DFT results

Task: estimate the r²SCAN result for a neutral Al vacancy in BaAlBO3F2 in P-62c (48-atom cell, from the pure elements).
Answer: formation energy 12.87 eV